Simulation summary

Task: estimate the r²SCAN ΔSCF result for an In atom (with a share of the trapped electrons; neighbours O at 2.10, 2.11, 2.17 and 2.18 Å; nearest metal In at 2.86 Å; 2.38 Å from the defect) at an O vacancy holding one H (charge -1; as H on metal; the missing O was bonded to 2 In and 1 Ga; nearest metals In at 1.8 Å, Ga at 2.1 Å, In at 2.4 Å, In at 3.5 Å and Ga at 3.5 Å) in melt-quenched amorphous InGaZnO4 (quench rate 270 K/ps) (remark: not checked against measurements; a learned potential made the glass; it may ionize in a larger cell; metals trap two of the electrons, and in HSE06 such forms are almost never as stable as charge +1; without the cell's charged background, about 0.2 eV higher per unit of positive charge).
Answer: core-level In 3d binding-energy shift (relative to its element's mean in the defect-free film) -0.62 eV

Task: estimate the r²SCAN ΔSCF result for an In atom (neighbours O at 2.05, 2.12, 2.13, 2.15 and 2.17 Å; nearest metal Zn at 2.91 Å) in amorphous In-Zn mixed oxide with a molar In-to-Zn ratio of 1:2 (defect-free, quenched sample 1) (remark: not checked against measurements; a learned potential made the glass).
Answer: core-level In 3d binding-energy shift (relative to its element's mean in the defect-free film) -0.11 eV

Task: estimate the HSE06 ΔSCF on r²SCAN geometries result for an In atom (neighbours O at 2.08, 2.17, 2.24, 2.30 and 2.62 Å; H at 1.81 Å; nearest metal In at 3.21 Å; 1.81 Å from the defect) at an O vacancy holding one H (charge +1; as H on metal; the missing O was bonded to 4 In; nearest metals In at 2.0 Å, In at 2.5 Å, In at 2.6 Å, In at 3.0 Å and In at 3.7 Å) in amorphous In2O3 (remark: not checked against measurements; a learned potential made the glass; without the cell's charged background, about 0.2 eV higher per unit of positive charge).
Answer: core-level In 3d binding-energy shift (relative to its element's mean in the defect-free film) 0.41 eV

Q: What does HSE06 ΔSCF give for an In atom (bonded to 4 O at 2.05 to 2.18 Å and 1 N at 2.19 Å; bonded to the added N; 1.0 Å into the amorphous InGaZnO4 from the interface) at an O vacancy with added N (charge +2; spin moment 1 μB; 2.6 Å into the amorphous InGaZnO4 from the interface) in a stack of amorphous Al2O3 on amorphous InGaZnO4 (remark: atoms' shifts narrowly missed their lab check; one small model of the interface; the mean of any spin-split line; includes a wider rearrangement of the stack; atoms move off their sites)?
A: The core-level In 3d binding-energy shift (relative to the same atom without the defect) is -0.10 eV.

Q: What does r²SCAN ΔSCF give for a phosphorus vacancy in cubic indium monophosphide (F-43m) (charge -1, atom: In with 4 P at 2.55 to 2.58 Å, 5.0 Å from the defect) (remark: such values missed their lab check, which had only other elements; one k-point can split like atoms by about 0.3 eV)?
A: The core-level In 3d binding-energy shift (relative to the perfect crystal) is -0.30 eV, the initial-state part of the In 3d shift (relative to the perfect crystal) is -0.29 eV and the final-state (screening) part of the In 3d shift (relative to the perfect crystal) is -0.01 eV.

Task: estimate the HSE06 ΔSCF on r²SCAN geometries result for an In atom (neighbours O at 2.01, 2.09, 2.09, 2.41 and 2.41 Å; nearest metal In at 3.14 Å; 2.48 Å from the defect) at an O vacancy (charge +2; the missing O was bonded to 2 In, 1 Ga and 1 Zn; nearest metals Zn at 1.9 Å, In at 2.3 Å, In at 2.5 Å, Ga at 2.5 Å and Ga at 3.6 Å) in a-In–Ga–Zn–O with cation ratio In:Ga:Zn = 10:1:1 (remark: not checked against measurements; a learned potential made the glass; without the cell's charged background, about 0.2 eV higher per unit of positive charge).
Answer: core-level In 3d binding-energy shift (relative to its element's mean in the defect-free film) 0.58 eV

Q: What does HSE06 ΔSCF on r²SCAN geometries give for an In atom (neighbours O at 2.02, 2.09, 2.21, 2.30, 2.32 and 2.34 Å; nearest metal Ga at 3.04 Å; 2.71 Å from the defect) at interstitial H (charge +1; as a hydroxyl; nearest metals In at 2.3 Å, In at 2.6 Å, In at 2.7 Å, In at 2.7 Å and Ga at 3.0 Å) in a-In–Ga–Zn–O with cation ratio In:Ga:Zn = 2:2:1 (remark: not checked against measurements; a learned potential made the glass; includes a lasting rearrangement of the glass; without the cell's charged background, about 0.2 eV higher per unit of positive charge)?
A: The core-level In 3d binding-energy shift (relative to its element's mean in the defect-free film) is 0.06 eV.

Task: estimate the HSE06 ΔSCF on r²SCAN geometries result for an In atom (neighbours O at 2.08, 2.08, 2.10, 2.12 and 2.19 Å; nearest metal Ga at 3.01 Å; 2.25 Å from the defect) at an O vacancy (charge +2; the missing O was bonded to 3 In and 1 Zn; nearest metals In at 2.3 Å, In at 2.4 Å, In at 2.4 Å, Zn at 2.7 Å and Ga at 3.6 Å) in a-In–Ga–Zn–O with cation ratio In:Ga:Zn = 4:1:1 (remark: not checked against measurements; a learned potential made the glass; includes a lasting rearrangement of the glass; without the cell's charged background, about 0.2 eV higher per unit of positive charge).
Answer: core-level In 3d binding-energy shift (relative to its element's mean in the defect-free film) 0.02 eV

Q: What does HSE06 ΔSCF on r²SCAN geometries give for an In atom (neighbours O at 2.03, 2.04, 2.14, 2.24 and 2.34 Å; nearest metal Ga at 3.03 Å) in a-In–Ga–Zn–O with cation ratio In:Ga:Zn = 2:1:1 (defect-free, quenched sample 6) (remark: not checked against measurements; a learned potential made the glass)?
A: The core-level In 3d binding-energy shift (relative to its element's mean in the defect-free film) is 0.01 eV.

Q: What does r²SCAN ΔSCF give for an In atom (with a share of the trapped electrons; neighbours O at 2.20, 2.21, 2.32 and 2.32 Å; nearest metal Zn at 2.87 Å; 1.9 Å from the defect) at an O vacancy (charge 0; the missing O was bonded to 1 In and 3 Zn; nearest metals Zn at 1.7 Å, In at 1.9 Å, Zn at 1.9 Å, Zn at 2.2 Å and Zn at 3.0 Å) in amorphous In-Zn mixed oxide with a molar In-to-Zn ratio of 1:3 (remark: not checked against measurements; a learned potential made the glass; it may ionize in a larger cell)?
A: The core-level In 3d binding-energy shift (relative to its element's mean in the defect-free film) is -0.46 eV.

Q: What does PBEsol ΔSCF on HSE06 geometries give for an In atom (bonded to 5 O at 2.04 to 2.27 Å; 2.3 Å from the defect's centre; 3.4 Å into the amorphous InGa3Zn2O8 from the interface) at an O vacancy (charge +2; 4.1 Å into the amorphous InGa3Zn2O8 from the interface) in a stack of amorphous HfO2 on amorphous InGa3Zn2O8 (remark: atoms' shifts narrowly missed their lab check; one small model of the interface; includes a wider rearrangement of the stack; atoms move off their sites)?
A: The core-level In 3d binding-energy shift (relative to the same atom without the defect) is 0.94 eV, the initial-state part of the In 3d shift (relative to the same atom without the defect) is 0.99 eV and the final-state (screening) part of the In 3d shift (relative to the same atom without the defect) is -0.05 eV.

Task: estimate the r²SCAN ΔSCF result for an In atom (with a share of the trapped electrons; neighbours O at 2.04, 2.10 and 2.25 Å; nearest metal Zn at 2.83 Å; 1.65 Å from the defect) at an O vacancy (charge 0; the missing O was bonded to 2 In and 2 Zn; nearest metals In at 1.6 Å, Zn at 1.8 Å, Zn at 2.1 Å, In at 2.3 Å and Ga at 3.7 Å) in a-In–Ga–Zn–O with cation ratio In:Ga:Zn = 5:1:6 (remark: not checked against measurements; a learned potential made the glass).
Answer: core-level In 3d binding-energy shift (relative to its element's mean in the defect-free film) -0.42 eV

Task: estimate the r²SCAN ΔSCF result for a random atom in amorphous In-Ga mixed oxide with a molar In-to-Ga ratio of 1:5 (defect-free) (remark: not checked against measurements; a learned potential made the glass).
Answer: core-level In 3d binding-energy shift (relative to its element's mean in the defect-free film, highest of 4 sites) 0.38 eV, scatter (1σ) of the core-level In 3d binding-energy shift (over 4 sites) 0.34 eV, core-level O 1s binding-energy shift (relative to its element's mean in the defect-free film, mean over 16 sites) -0.08 eV, core-level O 1s binding-energy shift (relative to its element's mean in the defect-free film, lowest of 16 sites) -0.88 eV, core-level O 1s binding-energy shift (relative to its element's mean in the defect-free film, highest of 16 sites) 0.76 eV and scatter (1σ) of the core-level O 1s binding-energy shift (over 16 sites) 0.40 eV

Task: estimate the HSE06 ΔSCF on r²SCAN geometries result for an In atom (with a share of the trapped electrons; neighbours O at 2.13, 2.20, 2.25 and 2.26 Å; nearest metal In at 2.97 Å; 1.69 Å from the defect) at an O vacancy (charge 0; the missing O was bonded to 2 In and 1 Zn; nearest metals In at 1.7 Å, Zn at 1.7 Å, In at 1.8 Å, Zn at 3.4 Å and Zn at 3.5 Å) in amorphous In-Zn mixed oxide with a molar In-to-Zn ratio of 1:1 (remark: not checked against measurements; a learned potential made the glass).
Answer: core-level In 3d binding-energy shift (relative to its element's mean in the defect-free film) -0.29 eV

Q: What does r²SCAN ΔSCF give for the arsenic-indium pair (As_Si–In_Si) in c-elemental silicon (charge 0, atom: In with 3 Si at 2.51 Å and 1 As at 2.62 Å, part of the defect) (remark: such values missed their lab check, which had only other elements; one k-point can split like atoms by about 0.3 eV)?
A: The core-level In 3d binding-energy shift (relative to In on Si's site at charge -1) is 0.65 eV, the initial-state part of the In 3d shift (relative to In on Si's site at charge -1) is 0.58 eV and the final-state (screening) part of the In 3d shift (relative to In on Si's site at charge -1) is 0.07 eV.

Q: What does LAK ΔSCF on r²SCAN geometries give for an In atom (neighbours O at 2.10, 2.14, 2.17, 2.19, 2.22 and 2.46 Å; nearest metal In at 3.15 Å; 2.83 Å from the defect) at interstitial H (charge +1; as a hydroxyl; nearest metals Ga at 2.5 Å, Ga at 2.6 Å, In at 2.7 Å, In at 2.8 Å and In at 2.9 Å) in amorphous In-Ga mixed oxide with a molar In-to-Ga ratio of 2:1 (remark: not checked against measurements; a learned potential made the glass; without the cell's charged background, about 0.2 eV higher per unit of positive charge)?
A: The core-level In 3d binding-energy shift (relative to its element's mean in the defect-free film) is 0.35 eV.